isolated slab with 6 metal-atom layers built from bulk P21/c Hf0.5Zr0.5O2 in the (001) orientation, Hf and Zr in alternate planes, with 2 × (O added as a peroxide) on each face per 27 Å² cell / r2SCAN+rVV10 (remark: not checked against measurements) / change from the bulk in the spacing between cation layers 1 and 2 (counted from the face with the higher vacuum level): 1.3 % / change from the bulk in the spacing between cation layers 2 and 3 (counted from the face with the higher vacuum level): 1.2 % / change from the bulk in the spacing between cation layers 3 and 4 (counted from the face with the higher vacuum level): 1.1 % / change from the bulk in the spacing between cation layers 4 and 5 (counted from the face with the higher vacuum level): 1.3 % / change from the bulk in the spacing between cation layers 5 and 6 (counted from the face with the higher vacuum level): 0.9 %